Simulation summary

α-tin monoxide (P4/nmm, no. 129); rev-vdW-DF2 (remark: without LO-TO splitting); highest phonon wavenumber at q = 0 (without LO–TO splitting) 444 1/cm
WNb2Mo3Co7 (R3m, no. 160); DFT (PBE) (remark: doubtful); volume per atom 13.0 Å³/atom
TiSnS4, 2D sheet; DFT (r2SCAN); VBM depth below vacuum 6.62 eV
SrLi (Pm-3m, no. 221); DFT (PBEsol) (remark: without LO-TO splitting); highest phonon wavenumber at q = 0 (without LO–TO splitting) 232 1/cm
VSnS2Se2, 2D sheet; DFT-LDA (remark: doubtful); electron work function 5.62 eV
δ2-molybdenum mononitride; DFT (r2SCAN); density of states within about 0.2 eV of the Fermi energy 0.846 states/eV per atom
4H-silicon carbide, at 9 GPa; DFT (PBEsol); computed energy band gap 2.13 eV; vs expt.: SiC (4H, P63mc) at ambient pressure: band gap 3.23 eV (indirect)
tantalum pentoxide (Ta2O5) (I4/mmm, no. 139); RPBE; computed energy band gap 1.73 eV; vs expt.: Ta2O5 (phase not stated): band gap 4.0 eV (n-type)
lonsdaleite (carbon) (P6_3/mmc, no. 194), at 8 GPa; PBE0@PBE; computed direct band gap 7.018 eV; vs expt.: C (diamond, Fd-3m) at ambient pressure: smallest direct gap 7.0 eV (approximate, optical spectrum threshold)
kesterite Cu2ZnGeTe4; hybrid DFT (HSE06); computed direct band gap 0.688 eV
AuInAl (F-43m, no. 216); DFT (PBE); volume per atom 21.5 Å³/atom
ScFeBC (P4mm, no. 99); DFT (PBEsol); lattice parameter along the a axis 3.349 Å; c 7.530 Å; mass density 4.861 g cm⁻³; avg. NN distance r_NN 1.833 Å
Au3CuSn4 (P2/m, no. 10), -3% uniaxial strain along [001]; PBEsol+D3(BJ); density of states within about 0.2 eV of the Fermi energy 0.323 states/eV per atom
Ba2S3 (I4_1md, no. 109); GW (G0W0@PBE); computed direct band gap 2.954 eV
MgAl2O4 (Imma); rigid-ion Morse (force field); bulk modulus B 224 GPa; vs expt.: MgAl2O4 (spinel, Fd-3m): bulk modulus 203.1 GPa (isotropic polycrystalline average)
KScSn2O6 (Amm2, no. 38), at 4 GPa; DFT (r2SCAN); longest Sc bond length in the first coordination shell 2.230 Å; volumetric change -2.639 %